r2SCAN+rVV10 gives monoclinic Cs2Y10Ta2O21 in P2_1/m, #11 a formation energy from the elements of -3.56 eV/atom.
r2SCAN+U predicts that Cu3Al4O8 in P21/c has a volume per atom of 9.8 Å3/atom.
DFT (r2SCAN) predicts that monoclinic RbSc4Zr3N8 in C2/m, #12 has a net magnetization of 0.00 μB/atom.
r2SCAN+rVV10 gives rhombohedral MgSn3Si2Te8 in R-3m, #166 a volume per atom of 32.0 Å3/atom.
RPBE against the same mixture relaxed again predicts that rhombohedral AgNiAlBr6 in R3, #146 (compare: mixture) has a RPBE formation energy with respect to the mixture of competing phases of 92 meV/atom.
the study of a defect in HSE06 (with r2SCAN+rVV10's lattice and size correction) gives interstitial H in HgBe7Te8 in P3m1 a HSE06 donor ionization energy of 1.48 eV, a defect acceptor charge transition level (CTL) relative to E_V from the HSE06 hybrid functional of 0.47 eV, a distance of the deepest charge transition level from the closer band edge, calculated with HSE06 of 0.47 eV and a HSE06 defect formation energy of interstitial hydrogen in the +1 charge state (Fermi level at the VBM, H2 gas reservoir) of 1.61 eV.
DFT (r2SCAN) gives cubic RbBa7Sc4Nb4O24 in P-43m, #215 a formation energy from the elements of -3.30 eV/atom.
DFT (r2SCAN) predicts that Zr4N5 in P21/m has a bulk modulus B_0 of 228 GPa.